Computed values

1. orthorhombic PbZrSe<sub>3</sub> (Pnma, orthorhombic): GGA-PBEsol average electron effective mass 0.64 m_e
2. monoclinic InAl<sub>3</sub>As<sub>2</sub>P<sub>2</sub> (Pm, monoclinic): LAK (remark: doubtful) average electron effective mass 0.36 m_e
3. orthorhombic HfNAt (Pmmn, orthorhombic): rev-vdW-DF2 average electron effective mass 0.38 m_e
4. monoclinic PbCdSn<sub>2</sub>SeS<sub>3</sub> (Cm, monoclinic): r2SCAN meta-GGA average electron effective mass 0.23 m_e
5. CdZn4S2Se3 (Imm2), -3% biaxial strain in the (100) plane, other dimensions held: HSE06 hybrid DFT average electron effective mass 0.16 m_e
6. rhombohedral H<sub>6</sub>VO<sub>3</sub>F<sub>3</sub> (R3m, rhombohedral), external pressure of 1.5 GPa: GGA-PBEsol (remark: doubtful: the gap is so narrow that the bands may be inverted) average electron effective mass 7.17 m_e
7. rhombohedral CdSe (R-3m, rhombohedral): r2SCAN+D3(BJ) average electron effective mass 0.16 m_e [observed: CdSe (phase not stated): electron mass = 0.13 m_e (300 K, zincblende and wurtzite not distinguished)]
8. monoclinic BaIn<sub>2</sub>O<sub>4</sub> (P2<sub>1</sub>/m, monoclinic): MS-B86bl average electron effective mass 0.34 m_e
9. Cd3Zn3Se5Te (P3m1), -0.8% biaxial strain in the (0001) plane: MS-PBEl average electron effective mass 0.09 m_e
10. orthorhombic Cu<sub>2</sub>TiSe<sub>2</sub>Te (Imm2, orthorhombic): r2SCAN meta-GGA average electron effective mass 1.53 m_e
11. rhombohedral KInBr<sub>3</sub> (R-3, rhombohedral): GGA-PBEsol average electron effective mass 0.41 m_e
12. C2H6Cl5SeTa (Cmc21), -1% biaxial strain in the (001) plane: rVV10 (remark: doubtful) average electron effective mass 4.17 m_e
13. Ca3MgGe4O12 (Pm): GGA-PBEsol average electron effective mass 0.49 m_e
14. Rb3Nb2S11 (C2/c), on the lattice of K3Nb2S11: r2SCAN meta-GGA (remark: doubtful: the differences between the cells may be largely numerical noise or rounding) average electron effective mass 3.54 m_e
15. triclinic C<sub>4</sub>H<sub>5</sub>I<sub>3</sub>O<sub>3</sub> (P-1, triclinic), external pressure of 6 GPa: HSE06+D3 average electron effective mass 0.75 m_e
16. monoclinic Cs<sub>2</sub>SrSnGeS<sub>4</sub> (Cm, monoclinic): GGA-PBEsol average electron effective mass 0.45 m_e
17. KAuCl₄ (#14): WC average electron effective mass 0.91 m_e
18. tetragonal BaPbCl<sub>4</sub> (P4/mmm, tetragonal): GAM average electron effective mass 0.48 m_e
19. RaAs2O6 (P-31m), +0.8% uniaxial strain along [1-100]: SOGGA average electron effective mass 0.40 m_e
20. Na₂BiFeO₄ (#10), in the Na₂TlFeO₄ lattice: r2SCAN meta-GGA (remark: doubtful) average electron effective mass 2.78 m_e
21. trigonal ZrSnS<sub>2</sub>Se<sub>2</sub> (P3m1, trigonal), (0001)-plane biaxial strain: -2.4%: r2SCAN+D3(BJ) average electron effective mass 0.42 m_e
22. TiSiO4 (I-4m2): LAK (remark: doubtful) average electron effective mass 1.19 m_e
23. C5H12S4 (I-4): HSE06 hybrid DFT (remark: doubtful) average electron effective mass 1.58 m_e
24. tetragonal NaInSe<sub>2</sub> (I-42d, tetragonal), lattice fixed to that of NaInS<sub>2</sub>: GGA-PBEsol average electron effective mass 0.19 m_e
25. N-Nb2O5 (C2/m), -3.6% biaxial strain in the (001) plane, other dimensions held: r2SCAN meta-GGA (remark: doubtful: the cell isn't fully relaxed) average electron effective mass 0.83 m_e [observed: Nb2O5 (α): electron mass = 4 m_e (oxygen-deficient, n-type, Seebeck effect)]
26. rhombohedral InGa<sub>5</sub>B<sub>2</sub>N<sub>8</sub> (R3m, rhombohedral): GGA-PBEsol average electron effective mass 0.26 m_e
27. C2As2O6S2 (C2/c), at 6 GPa: HSE06+D3(BJ) (remark: doubtful) average electron effective mass 1.24 m_e
28. triclinic C<sub>10</sub>H<sub>8</sub>Br<sub>2</sub>Cl<sub>2</sub>N<sub>2</sub>Pd (P-1, triclinic): r2SCAN+D3(BJ) (remark: doubtful) average electron effective mass 7.72 m_e
29. tetragonal LiCd<sub>2</sub>InSe<sub>4</sub> (I-42m, tetragonal): r2SCAN meta-GGA average electron effective mass 0.17 m_e
30. Be2CuGaTe4 (I-42m): TASK average electron effective mass 0.35 m_e
31. orthorhombic BiSbOSe<sub>2</sub> (Cmc2<sub>1</sub>, orthorhombic): GGA-PBEsol average electron effective mass 0.27 m_e
32. cubic NaSrHgBi (F-43m, cubic), (001)-plane biaxial strain: -1.5%: HSE03 average electron effective mass 0.18 m_e